Cs6Br5Cl (P-62m) by AM05 (remark: doubtful: it includes the strain energy of another functional's geometry) -> formation energy referenced to the P63/mmc phases of CsCl and CsBr 1.871 meV/atom